DFT results

La8Ga15SbO36 in No. 8 by HSE06 hybrid DFT → calculated energy gap 2.69 eV
TlAuS2 in No. 100 by r2SCAN meta-GGA → net magnetic moment μ 0.00 Bohr magnetons per atom